Simulation summary

4H-SiC (space group P63mc, no. 186), nearest-neighbor Sc_Si–F_C pair, 4H, q = +2, C site (4 × Si at 1.88–1.90 Å) + Si site (4 × C at 1.88–1.89 Å) by r2SCAN (remark: such values missed their lab check) -> initial-state Si 2p binding-energy shift from the perfect crystal (one atom 3.4 Å from the defect's centre) 0.57 eV, initial-state C 1s binding-energy shift from the perfect crystal (one atom 3.5 Å from the defect's centre) 1.15 eV, initial-state C 1s binding-energy shift from the perfect crystal (one atom 3.6 Å from the defect's centre) 1.22 eV, initial-state C 1s binding-energy shift from the perfect crystal (one atom 3.7 Å from the defect's centre, the lower in value of 2 sorts there) 0.97 eV, initial-state C 1s binding-energy shift from the perfect crystal (one atom 3.7 Å from the defect's centre, the higher in value of 2 sorts there) 1.18 eV
GaF3(01-12) surface at a six-coordinate site, reaction Ga(NMe2)* + F* + HNMe2(g) → Ga(NMe2)2* + HF(g) at a top Ga atom (originally bonded to 6 F), in-plane supercell area: 2.01 nm2 by rev-vdW-DF2//r2SCAN+rVV10 (remark: not checked against measurements; a state may be metastable) -> reaction energy of the ligand's uptake 0.32 eV